Computed values

When a sample of Si with an initial P concentration of 4×10²⁰ cm⁻³ in the top 20 nm and a background In concentration of 1×10¹⁸ cm⁻³, held at 1250 °C for 0.06 seconds is calculated with VASP (LDA), the R_□ is 164 Ω/sq and the electrically active impurity concentration at the surface is 28.0 10¹⁹ cm⁻³.
When 19 nm of Si with 6×10²⁰ cm⁻³ P on 1×10¹⁸ cm⁻³ B, after 0.01 s at 1250 °C with 0.4 times the interstitials is calculated with our DFT code (PBEsol), the R_□ is 219 Ω/sq and the electrically active impurity concentration at the surface is 39.9 10¹⁹ cm⁻³.